DFT results

## ThNiAl (P31m), Ge substituting for Al, 1 in 9
HSE results
substitutional energy: -0.29 eV

## trigonal Ti6Al2N (P-3m1), Ga_Al defect, 1/6 substitution
r²SCAN+SOC results
substitutional energy: -0.22 eV

## A15 V3Pd, Ca_V defect, 1/24 substitution
BEEF-vdW results
remark: doubtful: it includes the strain energy of another functional's geometry
substitutional energy: 2.27 eV

## Heusler LiNi2Ge, Zn_Ni defect, 1/16 substitution
MACE-MPA-0 (machine-learned potential) results
substitutional energy: 0.69 eV